Simulation summary

hydroxylated monoclinic HfO2(-111), with 2.3 terminal OH and 2.3 bridging OH per nm², Hf atom (bonded to 4 I, and to O of the surface) of intact adsorbed HfI4, coverage 0.76 per nm²
functional: r2SCAN ΔSCF on r2SCAN+rVV10 geometries
remark: not checked against measurements; at best metastable, as a reacted form is lower; a bond of the surface opens; less sure for a transition metal in a compound
hafnium 4f7/2 core-electron binding energy shift (ΔCEBE) from Hf bonded to 4 I in gaseous HfI4: -1.18 eV
initial-state term of ΔEB(Hf 4f7/2) relative to Hf attached to 4 I in HfI4 gas: -0.36 eV
core-hole screening part of the Hf 4f7/2 CLS relative to Hf coordinated to 4 I in an isolated HfI4 molecule: -0.82 eV